r2SCAN+rVV10 gives amorphous Si20In13Te67 (remark: a learned potential made the glass) a mean Z*_In of 2.60 e, a mean Z*_Si of 1.74 e and a mean Z*_Te of -1.05 e.
r2SCAN+rVV10 predicts that a-Ge–As–S (31 at.% Ge, 37 at.% As and 32 at.% S) (remark: a learned potential made the glass) has a mean Z*_As of -0.12 e, a mean Z*_Ge of 2.12 e and a mean Z*_S of -1.92 e.
r2SCAN+rVV10 gives a-AlLaBSiO$_{x}$ (Al:La:B:Si = 46:24:16:14) (remark: a learned potential made the glass) a mean Z*_Al of 2.74 e, a mean Z*_B of 2.21 e, a mean Z*_La of 3.94 e, a mean Z*_O of -1.92 e and a mean Z*_Si of 3.15 e.
r2SCAN+rVV10 predicts that amorphous zirconium titanium oxide (Zr$_{0.84}$Ti$_{0.16}$O$_{2}$) (remark: a learned potential made the glass) has a mean Z*_O of -2.60 e, a mean Z*_Ti of 4.95 e and a mean Z*_Zr of 5.24 e.
r2SCAN+rVV10 gives amorphous Hf30Nb27Ti23La20 oxide (remark: a learned potential made the glass) a mean Z*_Hf of 5.15 e, a mean Z*_La of 4.44 e, a mean Z*_Nb of 5.69 e, a mean Z*_O of -2.47 e and a mean Z*_Ti of 4.60 e.
r2SCAN+rVV10 predicts that a-Hf-Mg-Sr-O-N (cation ratio Hf:Mg:Sr = 80:12:8, N/(N+O) = 0.06) (remark: a learned potential made the glass) has a mean Z*_Hf of 4.84 e, a mean Z*_Mg of 2.19 e, a mean Z*_N of -3.04 e, a mean Z*_O of -2.46 e and a mean Z*_Sr of 2.65 e.
r2SCAN+rVV10 gives a-PO (atomic ratio P:O = 28.6:71.4) (remark: a learned potential made the glass) a mean Z*_O of -1.42 e and a mean Z*_P of 3.55 e.
r2SCAN+rVV10 predicts that a-Si-O-N (N/(N+O) = 0.29) (remark: a learned potential made the glass; the cells have voids) has a mean Z*_N of -2.01 e, a mean Z*_O of -1.74 e and a mean Z*_Si of 3.18 e.
r2SCAN+rVV10 gives a-TaSiNbO$_{x}$ (Ta:Si:Nb = 52:33:15) (remark: a learned potential made the glass) a mean Z*_Nb of 5.74 e, a mean Z*_O of -2.23 e, a mean Z*_Si of 3.88 e and a mean Z*_Ta of 5.86 e.
r2SCAN+rVV10 gives a-Al-Ca-B-O-N (cation ratio Al:Ca:B = 50:34:16, N/(N+O) = 0.38) (remark: a learned potential made the glass) a mean Z*_Al of 2.52 e, a mean Z*_B of 1.59 e, a mean Z*_Ca of 2.35 e, a mean Z*_N of -2.22 e and a mean Z*_O of -2.00 e.
r2SCAN+rVV10 gives a-ScTaO$_{x}$ (Sc:Ta = 50:50) (remark: a learned potential made the glass) a mean Z*_O of -2.47 e, a mean Z*_Sc of 3.97 e and a mean Z*_Ta of 5.88 e.
r2SCAN+rVV10 gives a-Si-Al-O-N (cation ratio Si:Al = 95:5, N/(N+O) = 0.24) (remark: a learned potential made the glass) a mean Z*_Al of 2.69 e, a mean Z*_N of -2.01 e, a mean Z*_O of -1.73 e and a mean Z*_Si of 3.20 e.
r2SCAN+rVV10 gives amorphous In81Zn12Al7 oxide (remark: a learned potential made the glass) a mean Z*_Al of 2.83 e, a mean Z*_In of 3.23 e, a mean Z*_O of -2.13 e and a mean Z*_Zn of 2.17 e.
r2SCAN+rVV10 predicts that a-Sn–Ge–Te–Se (6 at.% Sn, 21 at.% Ge, 38 at.% Te and 35 at.% Se) (remark: a learned potential made the glass) has a mean Z*_Ge of 2.36 e, a mean Z*_Se of -1.58 e, a mean Z*_Sn of 2.99 e and a mean Z*_Te of -0.26 e.
r2SCAN+rVV10 gives a-SiAlCaO$_{x}$ (Si:Al:Ca = 51:27:22) (remark: a learned potential made the glass) a mean Z*_Al of 2.68 e, a mean Z*_Ca of 2.36 e, a mean Z*_O of -1.73 e and a mean Z*_Si of 3.14 e.
r2SCAN+rVV10 gives amorphous aluminum lanthanum oxide (La/(Al+La) = 0.38) (remark: a learned potential made the glass) a mean Z*_Al of 2.68 e, a mean Z*_La of 3.96 e and a mean Z*_O of -2.11 e.